First-principles data

According to r2SCAN+rVV10, a C atom (in C12H33N4Ti; bonded to 2 H, N and C; C-N 1.49 Å, C-C 1.52 Å) of reacted Ti(NEtMe)4 (turned into C12H33N4Ti (with H from the slab, on O)) on SiO<sub>2</sub>(101) (α-cristobalite, single SiOH: 4.9 nm⁻²) (surface coverage 0.61 nm⁻²) (remark: other products may be lower) has a C-H bond distance of 1.09 Å and a vertical offset Δz from the highest non-H atom of the pre-adsorption surface of 1.7 Å.
According to LDA on r2SCAN+rVV10 geometries, an unsupported (101) nanosheet comprising 5 cationic layers of t-ZrO<sub>2</sub> (P42/nmc) (planes indexed using lattice constants 3.6, 3.6, 5.2 Å, after adsorption of 1 H<sub>2</sub>O on each face of the 45 Å² cell) (remark: the same calculation in r2SCAN+rVV10 missed its lab check) has a surface energy σ (mean of both faces, relative to the crystal and free H2O at 0 K) of 0.7 J/m² and an E<sub>ads</sub> per H<sub>2</sub>O on the clean slab (negative if exothermic) of -1.932 eV.
At the r2SCAN+rVV10 level, acetylacetone (enol) adsorbed on bare β-Si3N4(0001) (molecularly adsorbed at 0.67 per nm²) (remark: the surface is metastable, as it has a lower form; at best metastable, as a reacted form is lower in r2SCAN+rVV10) shows a total Bader charge summed over the adsorbate atoms, net of nuclear charge of -0.42 e and a ΔE<sub>vac</sub> on adsorption of -1.03 eV.
At the ωB97M-V//ωB97X-D3(BJ) level, the gas-phase ion-pair formation e⁻ + GaMe2(OAc) → GaMe(OAc)⁺ + CH3⁻ + e⁻ (remark: not checked against measurements) shows a thermodynamic energy threshold E<sub>thr</sub> at 0 K of 9.60 eV.
At the one-shot HSE06 on r2SCAN+rVV10 orbitals and geometries level, a free-standing (001) film of 6 cation layers cut from polar orthorhombic (Pca21) Hf0.5Zr0.5O2 (polar axis c, Hf and Zr in alternate planes, with 1 × (O replaced by NH) on each face per 26 Å² cell, faces named by its polarization as cut) (remark: not checked against measurements; the film left that phase as it relaxed, and what it became depends on the search; sensitive to the arrangement of H; the k-mesh can miss a band edge) shows an ionization energy (IE) of the surface toward which the polarization points of 6.35 eV, an ionization energy (IE) at the face with negative polarization charge of 6.03 eV, an electron affinity (EA) on the face with positive polarisation charge of 2.14 eV, an electron affinity of the negative polar surface of 1.82 eV and a calculated band gap (counting any surface states) of 4.2 eV.
According to r2SCAN meta-GGA, an O atom (bonded to 1 In and 2 Ga; 2.93 Å from the defect) at an O vacancy (charge +2; the missing O was bonded to 2 In and 2 Zn; nearest metals Zn at 2.2 Å, Zn at 2.4 Å, In at 2.5 Å, In at 2.7 Å and Ga at 2.9 Å) in a-In–Ga–Zn–O with cation ratio In:Ga:Zn = 2:1:1 (remark: such values missed their lab check; a learned potential made the glass; includes a lasting rearrangement of the glass; the sign means little, as η is near 1) has a NQCC C_Q for ¹⁷O of 4.73 MHz and a η (EFG) of 0.93.
At the r2SCAN with a full core hole level, an O atom (of a hydroxyl; neighbours Zn at 2.12 Å (which has 4 O), In at 2.19 Å (5 O), In at 2.20 Å (6 O); H at 0.982 Å; 0.98 Å from the defect) at interstitial H (charge +1; as a hydroxyl; nearest metals In at 2.5 Å, In at 2.6 Å, Zn at 2.8 Å, In at 3.1 Å and Ga at 3.3 Å) in a-In–Ga–Zn–O with cation ratio In:Ga:Zn = 10:1:1 (convolved with a 1 eV broadening function, energies calibrated on the observed peak of ZnO) (remark: not checked against measurements; a learned potential made the glass) shows an O K-edge absorption cross section at the 1st of 3 peaks of 1.23 Mb, an absolute height of the 2nd of 3 peaks in the oxygen K-edge absorption spectrum of 1.20 Mb and a maximum cross-section of the 3rd of 3 peaks in the O K-edge absorption spectrum of 0.79 Mb.
At the ωB97M-V/SMD//B3LYP-D4 level, the aqueous cleavage of the Sn-O bond of Sn(OH)3-OGa(OH)2(H2O) (a cluster model of an oxide of In, Ga, Zn or Sn, such as IGZO or ITO) by oxalic acid (3 further explicit waters, etchant at 1 mol/L, a path on which the metal first binds the new group) (remark: this method missed its lab check; includes the metal's uptake of water; the metal may hold too few waters; forms with a further bridge, which can be much lower, were left out) shows a G(reactant complex) − G(separated reactants) at 25 °C of -37.9 kJ/mol, a first transition-state free energy referenced to the reactants at infinite separation (tin–oxygen bond formation, 25 °C) of -34.6 kJ/mol, a ΔG for forming the first intermediate, with the bond unbroken and a new non-water ligand on the metal, from the separate reactants at 25 °C of -84.1 kJ/mol, a Gibbs energy of the Sn–O bond-forming transition state (TS2) at 25 °C measured from the reactants at infinite separation of -28.1 kJ/mol, a Gibbs energy of the 2nd intermediate with respect to the infinitely separated reactants at 25 °C (bond retained, new group other than water coordinated to the metal) of -115.5 kJ/mol and a G<sub>rel</sub> of the 3rd TS (Sn-O bond-breaking step, T = 25 °C, zero at isolated reactants) of -66.7 kJ/mol.
At the r2SCAN+rVV10 level, defect-pyrochlore-type NaTaO<sub>3</sub> (stress-free, space group Fd-3m) (remark: not checked against measurements; the defect-pyrochlore cell's phonons weren't tested) shows a smallest unit cell dimension of 10.378 Å, a length of the second-longest cell vector of 10.378 Å, a longest cell parameter of 10.378 Å, a formula unit volume V<sub>fu</sub> of 69.87 Å^3 and a maximum atomic displacement from ideal positions of 0.05 Å.
At the LAK on r2SCAN geometries level, a Ga atom (bonded to 4 O; 3.09 Å from the defect) at interstitial H (charge -1; as H on metal; nearest metals Zn at 1.7 Å, In at 1.9 Å, Ga at 3.1 Å, Ga at 3.4 Å and Zn at 3.4 Å) in low-density amorphous InGaZnO<sub>4</sub> (5.53 g/cm³) (remark: such values missed their lab check; a learned potential made the glass; usually not the lowest form at this charge) shows a ⁷¹Ga NMR quadrupolar coupling parameter C_Q of -14.4 MHz.
At the r2SCAN-D4//ωB97X-D3(BJ) level, the reaction Ru(NH<sub>2</sub>)(g) → Ru(g) + NH<sub>2</sub>(g) (remark: not checked against measurements; an atom's spin-orbit lowering may be too small) shows a bond cleavage energy at 0 K of 2.69 eV.
According to ωB97M-V without VV10//ωB97X-D3(BJ), gaseous B(SiH3) (name: (silyl)boron) (remark: not checked against measurements; a structure keeps a stray imaginary mode) has a rotationally averaged electronic polarisability in the static limit of 8.10 Å^3.
At the DFT-LDA level, perovskite-type SrTiO<sub>3</sub> ((110) film at +2% biaxial strain, space group Cc, pseudocubic axes a ≤ b) (remark: the same calculation in PBEsol on the r2SCAN+rVV10 structure missed its lab check; its symmetry isn't settled) shows a high-frequency dielectric constant along a of 6.19, a relative permittivity at optical frequencies for E ∥ b of 6.19 and an optical permittivity ε<sub>∞</sub> along c of 6.01.
According to ωB97M-V/SMD//B3LYP-D4, the first intermediate in the aqueous cleavage of the Si-N bond of Si(NH2)2(OH)-NHSiH3 (a cluster model of silicon nitride) by HF with acetic acid (3 further explicit waters, etchant at 1 mol/L, its parts already together, associative path; at this point: adduct) has a Wiberg bond index of the Si–N bond to the leaving group of 0.78, an intrinsic atomic orbital partial charge on the central silicon atom of 1.82 e, an intrinsic atomic orbital (IAO) charge of the departing nitrogen of -1.18 e and a Wiberg bond index of the newly formed Si–F bond of 0.48.
At the ωB97X-D3(BJ) level, gas-phase H<sub>2</sub> activation by Ru(CH<sub>2</sub>CHCH<sub>2</sub>)<sub>2</sub> through oxidative addition to yield RuH<sub>2</sub>(CH<sub>2</sub>CHCH<sub>2</sub>)<sub>2</sub> shows a Δ<sub>r</sub>S(298 K, 1 bar) of -130.8 J/(mol K) and a ZPE correction to ΔH<sub>rxn</sub> of 22.4 kJ/mol.
At the DFT (PBEsol) level, interstitial Si in BN in F-43m (neutral) (remark: from a small supercell, whose images affect the defect strongly) shows a d(Si–N) for the 2 closest N atoms of 1.72 Å, a harmonic silicon–nitrogen stretch constant for the 2 closest nitrogen atoms of 19.8 eV/Å², an interatomic distance r(Si–N) to the 3rd closest N atom of 1.77 Å, a k<sub>stretch</sub>(Si–N) for the 3rd nearest N of 15.6 eV/Å², a 4th shortest Si–N interatomic distance of 1.87 Å and a bond-stretching force constant k between Si and its 4th closest N atom of 5.8 eV/Å².